According to scalar-relativistic PBE0, a two-atom system of uncharged K and W in free space (lowest-energy electronic solution found, classical scattering integral over the repulsive part of the pair potential, energy as ECM) (remark: not checked against measurements) has a momentum transfer cross-section σmt at a collision energy of 100 eV of 4.30 Å², a momentum transfer cross-section σmt at a collision energy of 300 eV of 2.65 Å², a momentum transfer cross-section σmt at a collision energy of 1000 eV of 1.43 Å² and a momentum transfer cross-section σmt at a collision energy of 3000 eV of 0.744 Å².
According to scalar-relativistic PBE0, a two-atom system of uncharged Cs and Re in free space (lowest-energy electronic solution found, classical scattering integral over the repulsive part of the pair potential, energy as ECM) (remark: not checked against measurements) has a momentum transfer cross-section σmt at a collision energy of 100 eV of 5.84 Å², a momentum transfer cross-section σmt at a collision energy of 300 eV of 3.81 Å², a momentum transfer cross-section σmt at a collision energy of 1000 eV of 2.19 Å² and a momentum transfer cross-section σmt at a collision energy of 3000 eV of 1.23 Å².
At the scalar-relativistic PBE0 level, an isolated pair of neutral Co and Y atoms (lowest electronic state found, classical scattering by the repulsive part of the potential, by centre-of-mass energy) (remark: not checked against measurements) shows a momentum transfer cross-section σmt at a collision energy of 100 eV of 3.56 Å², a momentum transfer cross-section σmt at a collision energy of 300 eV of 2.33 Å², a momentum transfer cross-section σmt at a collision energy of 1000 eV of 1.34 Å² and a momentum transfer cross-section σmt at a collision energy of 3000 eV of 0.700 Å².
At the scalar-relativistic LDA level, a two-atom system of uncharged Cl and Cs in free space (lowest-energy electronic solution found, classical scattering integral over the repulsive part of the pair potential, energy as ECM) (remark: not checked against measurements) shows a momentum transfer cross-section σmt at a collision energy of 100 eV of 4.89 Å², a momentum transfer cross-section σmt at a collision energy of 300 eV of 2.88 Å², a momentum transfer cross-section σmt at a collision energy of 1000 eV of 1.40 Å² and a momentum transfer cross-section σmt at a collision energy of 3000 eV of 0.676 Å².
At the scalar-relativistic LDA level, a two-atom system of uncharged Na and Te in free space (lowest-energy electronic solution found, classical scattering integral over the repulsive part of the pair potential, energy as ECM) (remark: not checked against measurements) shows a momentum transfer cross-section σmt at a collision energy of 100 eV of 3.60 Å², a momentum transfer cross-section σmt at a collision energy of 300 eV of 2.19 Å² and a momentum transfer cross-section σmt at a collision energy of 1000 eV of 1.09 Å².
According to scalar-relativistic LDA, a two-atom system of uncharged Y and Lu in free space (lowest-energy electronic solution found, classical scattering integral over the repulsive part of the pair potential, energy as ECM) (remark: not checked against measurements) has a momentum transfer cross-section σmt at a collision energy of 100 eV of 4.91 Å², a momentum transfer cross-section σmt at a collision energy of 300 eV of 3.17 Å², a momentum transfer cross-section σmt at a collision energy of 1000 eV of 1.81 Å² and a momentum transfer cross-section σmt at a collision energy of 3000 eV of 1.01 Å².
At the scalar-relativistic Hartree-Fock level, an isolated pair of neutral B and Lu atoms (lowest electronic state found, classical scattering by the repulsive part of the potential, by centre-of-mass energy) (remark: not checked against measurements) shows a momentum transfer cross-section σmt at a collision energy of 100 eV of 2.52 Å², a momentum transfer cross-section σmt at a collision energy of 300 eV of 1.45 Å², a momentum transfer cross-section σmt at a collision energy of 1000 eV of 0.692 Å² and a momentum transfer cross-section σmt at a collision energy of 3000 eV of 0.315 Å².
According to scalar-relativistic MP2, a two-atom system of uncharged Mg and La in free space (lowest-energy electronic solution found, classical scattering integral over the repulsive part of the pair potential, energy as ECM) (remark: not checked against measurements; less sure, as one determinant describes the pair poorly) has a momentum transfer cross-section σmt at a collision energy of 100 eV of 4.36 Å², a momentum transfer cross-section σmt at a collision energy of 300 eV of 2.37 Å², a momentum transfer cross-section σmt at a collision energy of 1000 eV of 1.18 Å² and a momentum transfer cross-section σmt at a collision energy of 3000 eV of 0.557 Å².
According to scalar-relativistic CCSD(T), an isolated pair of neutral Ca and V atoms (lowest electronic state found, classical scattering by the repulsive part of the potential, by centre-of-mass energy) (remark: not checked against measurements; a point of its curve is missing; less sure, as one determinant describes the pair poorly) has a momentum transfer cross-section σmt at a collision energy of 100 eV of 3.27 Å², a momentum transfer cross-section σmt at a collision energy of 300 eV of 1.89 Å², a momentum transfer cross-section σmt at a collision energy of 1000 eV of 0.968 Å² and a momentum transfer cross-section σmt at a collision energy of 3000 eV of 0.451 Å².
At the scalar-relativistic r2SCAN level, a two-atom system of uncharged Cl and Cr in free space (lowest-energy electronic solution found, classical scattering integral over the repulsive part of the pair potential, energy as ECM) (remark: not checked against measurements) shows a momentum transfer cross-section σmt at a collision energy of 100 eV of 3.15 Å², a momentum transfer cross-section σmt at a collision energy of 300 eV of 1.86 Å², a momentum transfer cross-section σmt at a collision energy of 1000 eV of 0.921 Å² and a momentum transfer cross-section σmt at a collision energy of 3000 eV of 0.421 Å².
According to scalar-relativistic CCSD(T), an isolated pair of neutral Ar and Cd atoms (lowest electronic state found, classical scattering by the repulsive part of the potential, by centre-of-mass energy) (remark: not checked against measurements; the basis may hold a barely bound electron too tightly) has a momentum transfer cross-section σmt at a collision energy of 3000 eV of 0.658 Å².
At the scalar-relativistic ωB97M-V level, a two-atom system of uncharged C and Sn in free space (lowest-energy electronic solution found, classical scattering integral over the repulsive part of the pair potential, energy as ECM) (remark: not checked against measurements) shows a momentum transfer cross-section σmt at a collision energy of 100 eV of 2.72 Å², a momentum transfer cross-section σmt at a collision energy of 300 eV of 1.56 Å², a momentum transfer cross-section σmt at a collision energy of 1000 eV of 0.759 Å² and a momentum transfer cross-section σmt at a collision energy of 3000 eV of 0.330 Å².
At the scalar-relativistic MP2 level, an isolated pair of neutral Cl and Y atoms (lowest electronic state found, classical scattering by the repulsive part of the potential, by centre-of-mass energy) (remark: not checked against measurements; less sure, as one determinant describes the pair poorly) shows a momentum transfer cross-section σmt at a collision energy of 100 eV of 4.18 Å², a momentum transfer cross-section σmt at a collision energy of 300 eV of 2.47 Å², a momentum transfer cross-section σmt at a collision energy of 1000 eV of 1.19 Å² and a momentum transfer cross-section σmt at a collision energy of 3000 eV of 0.569 Å².
According to scalar-relativistic LDA, an isolated pair of neutral N and Te atoms (lowest electronic state found, classical scattering by the repulsive part of the potential, by centre-of-mass energy) (remark: not checked against measurements) has a momentum transfer cross-section σmt at a collision energy of 100 eV of 3.05 Å², a momentum transfer cross-section σmt at a collision energy of 300 eV of 1.76 Å², a momentum transfer cross-section σmt at a collision energy of 1000 eV of 0.852 Å² and a momentum transfer cross-section σmt at a collision energy of 3000 eV of 0.378 Å².
At the scalar-relativistic Hartree-Fock level, a two-atom system of uncharged Mo and Hg in free space (lowest-energy electronic solution found, classical scattering integral over the repulsive part of the pair potential, energy as ECM) (remark: not checked against measurements) shows a momentum transfer cross-section σmt at a collision energy of 100 eV of 5.61 Å², a momentum transfer cross-section σmt at a collision energy of 300 eV of 3.53 Å², a momentum transfer cross-section σmt at a collision energy of 1000 eV of 2.05 Å² and a momentum transfer cross-section σmt at a collision energy of 3000 eV of 1.15 Å².
According to scalar-relativistic LDA, a two-atom system of uncharged Ru and Cs in free space (lowest-energy electronic solution found, classical scattering integral over the repulsive part of the pair potential, energy as ECM) (remark: not checked against measurements) has a momentum transfer cross-section σmt at a collision energy of 100 eV of 5.30 Å², a momentum transfer cross-section σmt at a collision energy of 300 eV of 3.50 Å², a momentum transfer cross-section σmt at a collision energy of 1000 eV of 1.97 Å² and a momentum transfer cross-section σmt at a collision energy of 3000 eV of 1.07 Å².